HSE06-D3(BJ)//r2SCAN+rVV10 with a CCSD(T) cluster correction run on H-Si(110) surface with each top Si atom singly terminated, etch step (*Si)(*SiH)2SiH + MeOH(g) → (*Si)(*SiH)2Si(OCH3) + H2(g) (MeOH replacing H), A_cell = 1.25 nm² (remark: r2SCAN+rVV10 missed its lab check on barriers) finished: activation barrier (from the adsorbed state) = 1.76 eV, transition-state energy (relative to the separated reactants) = 1.56 eV, reverse barrier (from the adsorbed products) = 2.28 eV, overall barrier (largest rise from any state to a later one, desorption included) = 1.76 eV